First-principles data

amorphous In-Ga-Zn oxide (In:Ga:Zn = 1:3:2), O atom (bonded to 1 In, 1 Ga and 1 Zn; 3.31 Å from the defect) at interstitial H (charge -1; as a hydroxyl; nearest metals Ga at 2.4 Å, Zn at 2.5 Å, Zn at 2.5 Å, Zn at 2.7 Å and Ga at 2.7 Å)
functional: r2SCAN
remark: not checked against measurements; a learned potential made the glass; metals trap two of the electrons, and in HSE06 such forms are almost never as stable as charge +1; includes a lasting rearrangement of the glass; without the cell's charged background, about 0.2 eV higher per unit of positive charge; with the core hole its sign may differ
O 1s binding energy shift in the initial-state approximation, relative to the O mean in the pristine film: -0.35 eV
defect-induced initial-state shift in the O 1s binding energy of the same atom: -0.24 eV

amorphous InGaO_x (In/Ga = 1/1), O atom (bonded to 2 In and 1 Ga; 2.87 Å from the defect) at an O vacancy holding two H (charge 0; as two H on metals; the missing O was bonded to 2 In and 1 Ga; nearest metals Ga at 1.9 Å, In at 2.1 Å, In at 2.2 Å, Ga at 3.6 Å and In at 3.7 Å)
functional: r2SCAN
remark: not checked against measurements; a learned potential made the glass; with the core hole its sign may differ
O 1s binding energy shift in the initial-state approximation, relative to the O mean in the pristine film: -0.11 eV
defect-induced initial-state shift in the O 1s binding energy of the same atom: 0.06 eV